DFT results

1. intermetallic Mg2AuAg in P4/mmm: DFT-LDA density of states within about 0.2 eV of the Fermi level 0.284 states/eV per atom, mean Fermi velocity 11.78 10⁵ m/s, Drude plasma energy (mean over directions) 8.199 eV, Drude plasma energy (along c) 8.181 eV, resistivity times mean free path, ρλ (mean over directions) 9.470 10⁻¹⁶ Ω m², resistivity times mean free path, ρλ (in the basal plane) 9.552 10⁻¹⁶ Ω m²
2. intermetallic VCr3 in Fm-3m: GGA-PBEsol density of states within about 0.4 eV of the Fermi level 0.607 states/eV per atom, shear modulus (Hill average) 109.9 GPa, Young's modulus (Hill average) 289.5 GPa, highest zone-centre vibration of the computed cell 332.9 cm⁻¹, energy of mixing from V and Cr in the Im-3m structure -68.67 meV/atom, Poisson's ratio (Hill average) 0.317
3. SiGeO4 in Cc, +0.8% biaxial strain in the (001) plane: GGA-PBEsol energy relative to the unstrained cell 0.395 meV/atom, mean in-plane stress, positive in tension 0.513 GPa
4. niobium nickel aluminum germanide (Nb2Ni4Al3Ge3) in I4/mmm, at a pressure of 10 GPa: GGA-PBEsol volume 12.6 Å³ per atom
5. barium silver gold fluoride (BaAgAuF6) in C2: HSE03 (remark: doubtful: this method may have relaxed the cell to another structure than the given one) theoretical smallest direct gap 2.440 eV
6. Si2CGe in I-42d: PBEsol on HSE06 bands+SOC electron mobility at 300 K (mean over directions) 1935 cm²/(V s), electron mobility at 300 K (in the basal plane) 2726 cm²/(V s), electron mobility at 300 K (along c) 353.7 cm²/(V s), electron mobility at 300 K (in the strained plane, on average) 2726 cm²/(V s), electron mobility at 300 K (normal to the strained plane) 353.7 cm²/(V s), hole mobility at 300 K (mean over directions) 69.35 cm²/(V s)
7. barium iron rhodium phosphide (BaFeRhP2) in I-4m2: GGA-PBEsol density of states within about 0.4 eV of the Fermi level 0.502 states/eV per atom
8. strontium palladium phosphide (SrPd2P4) in I4/mmm: GGA-PBEsol lowest optical phonon at the zone centre (negative if imaginary) 68.20 cm⁻¹
9. Zn6S2SeTe3 in P3m1: GGA-PBEsol bulk modulus 59 GPa
10. Li2In2S3Se in C2: GGA-PBEsol hole mass (harmonic mean over directions) 0.547 m_e, shear modulus (Hill average) 15.50 GPa, Young's modulus (Hill average) 40.90 GPa, Poisson's ratio (Hill average) 0.320, longitudinal speed of sound in a polycrystal 3.951 km/s
11. BaMgAl in I4/mmm: WC density of states within about 0.2 eV of the Fermi level 0.716 states/eV per atom
12. La2GeSi in Amm2: GGA-PBEsol formation energy -0.81 eV per atom
13. lithium tetrafluoroaurate in I4/mcm: r²SCAN lowest optical phonon at the zone centre (negative if imaginary) -97.39 cm⁻¹
14. intermetallic Nb3Ru4Ag in I4/mmm, with the lattice vectors of Nb3Ru4Cu: HISS density of states within about 0.2 eV of the Fermi level 0.139 states/eV per atom
15. intermetallic SrPdCuZn in R3m: r²SCAN formation energy -0.41 eV per atom
16. intermetallic Nb7Pt in I4/mmm: r2SCAN+SOC density of states within about 0.2 eV of the Fermi level 0.730 states/eV per atom